| Crystal | Space group | System | Functional | Remark | Result |
|---|---|---|---|---|---|
| a-Al₂O₃/bixbyite In₂O₃(001) | - | Al atom (bonded to 4 O at 1.72 to 1.90 Å and 1 Cl at 2.43 Å; bonded to the added Cl; 0.8 Å into the amorphous Al2O3 from the interface) at an O vacancy with added Cl (charge +1; 2.1 Å into the amorphous Al2O3 from the interface) in a stack | PBEsol ΔSCF on HSE06 geometries | atoms' shifts narrowly missed their lab check; one small model of the interface; includes a wider rearrangement of the stack; the frozen core made Al's shifts 12% off in test molecules | Al 2p BE shift (reference: mean peak position inside the amorphous Al₂O₃, defect absent) -0.50 eV; Al 2p core-level shift in the initial-state approximation, relative to the average for atoms inside the amorphous Al₂O₃ in the absence of the defect -0.24 eV; final-state contribution to the Al 2p core-level shift relative to the mean line inside defect-free amorphous Al₂O₃ -0.26 eV |
| rhombohedral LaAlO3 | R-3c | Ca on La's site next to a vacancy of O, charge +1, atom: Al with 5 O at 1.77 to 1.87 Å, 2.1 Å from the defect | PBEsol ΔSCF on r²SCAN geometries | such values missed their lab check, which had only other elements | change in aluminum 2p binding energy from its perfect-crystal value 0.17 eV |
| sinoite (Si₂N₂O) | - | fluorine–aluminum complex (F_O–Al_Si), charge 0, atom: Al with 3 N at 1.79 to 1.80 Å and 1 F at 1.83 Å, part of the defect | PBEsol ΔSCF on r²SCAN geometries | such values missed their lab check, which had only other elements | Al 2p core-level binding energy shift relative to substitutional Al on the Si site in charge state -1 1.55 eV |
| hexagonal La₂O₃ | P-3m1 | germanium–aluminum complex (Ge_La–Al_La), charge -3, atom: Al with 4 O at 1.76 to 1.80 Å, part of the defect | PBEsol ΔSCF on r²SCAN geometries | such values missed their lab check, which had only other elements | Al 2p core-level binding energy shift relative to substitutional Al on the La site in charge state 0 -0.44 eV |
| amorphous ZrO2 on amorphous Al2O3 | - | Al atom (bonded to 3 O at 1.81 to 1.82 Å and 1 Zr at 2.89 Å; 1.6 Å from the defect's centre; 1.2 Å into the amorphous Al2O3 from the interface) at an O vacancy (charge 0; 0.5 Å into the amorphous Al2O3 from the interface) in a stack | PBEsol ΔSCF on HSE06 geometries | atoms' shifts narrowly missed their lab check; one small model of the interface; the frozen core made Al's shifts 12% off in test molecules | Al 2p BE shift (reference: mean peak position inside the amorphous Al₂O₃, defect absent) -1.38 eV; Al 2p core-level shift in the initial-state approximation, relative to the average for atoms inside the amorphous Al₂O₃ in the absence of the defect -0.57 eV; final-state contribution to the Al 2p core-level shift relative to the mean line inside defect-free amorphous Al₂O₃ -0.81 eV |
| amorphous Al2O3 on amorphous InGaZnO4 | - | Al atom (bonded to 4 O at 1.71 to 1.78 Å; 4.9 Å from the defect's centre; 0.9 Å into the amorphous Al2O3 from the interface) at an O vacancy with added H (charge +3; 2.1 Å into the amorphous InGaZnO4 from the interface) in a stack | PBEsol ΔSCF on HSE06 geometries | atoms' shifts narrowly missed their lab check; one small model of the interface; includes a wider rearrangement of the stack; an unsure alignment; atoms move off their sites; the passivant doesn't stay bonded at the defect; the frozen core made Al's shifts 12% off in test molecules | Al 2p chemical shift relative to the same atom in the absence of the defect 0.38 eV; initial-state contribution to the Al 2p core-level shift relative to the same atom without the defect 0.40 eV; final-state contribution to the Al 2p core-level shift relative to the same atom without the defect -0.02 eV |
| amorphous Al₂O₃ layer on beta-Ga₂O₃(-201) | - | Al atom (bonded to 4 O at 1.73 to 1.81 Å; 2.1 Å from the defect's centre; 4.0 Å into the amorphous Al2O3 from the interface) at an O vacancy (charge +2; 4.4 Å into the amorphous Al2O3 from the interface) in a stack | r²SCAN ΔSCF on HSE06 geometries | atoms' shifts narrowly missed their lab check; one small model of the interface; the glass has partly ordered; the frozen core made Al's shifts 12% off in test molecules | Al 2p chemical shift relative to the same atom in the absence of the defect 1.66 eV |
| amorphous HfO₂ on an amorphous Al₂O₃ substrate | - | Al atom (bonded to 3 O at 1.78 to 1.83 Å and 1 Al at 2.66 Å; 1.5 Å from the defect's centre; 4.7 Å into the amorphous Al2O3 from the interface) at an O vacancy (charge 0; 5.1 Å into the amorphous Al2O3 from the interface) in a stack | HSE06 ΔSCF | atoms' shifts narrowly missed their lab check; one small model of the interface; the frozen core made Al's shifts 12% off in test molecules | Al 2p BE shift (reference: mean peak position inside the amorphous Al₂O₃, defect absent) -1.09 eV |